## clean α-Al2O3(0001) slab, surface Al atom (bonded to 5 O; 0.7 Å below the adsorbate-free surface's top heavy atom) beside intact adsorbed MgCp2, coverage 0.73 per nm²
HSE06 ΔSCF on r²SCAN+rVV10 geometries results
remark: its lab check passed, but had no case like this; partly dissociated, with a bond stretched by over 18%; its calibration, in a metal, may not carry over
Al 2p3/2 core-electron binding energy (CEBE) from the adsorbate-free substrate's vacuum level on a scale anchored to one measured line: 78.44 eV

## bare NiAl(110), surface Al atom (bonded to 6 Ni and 2 Al, and to O of the adsorbate; 0.2 Å above the adsorbate-free surface's top heavy atom) beside intact adsorbed EtCOOH, coverage 1.08 per nm²
RPBE ΔSCF on r²SCAN+rVV10 geometries results
remark: its lab check passed, but had no case like this; its calibration, in a metal, may not carry over
Al 2p3/2 binding energy (referenced to the Fermi level, calibrated to one measured line): 72.96 eV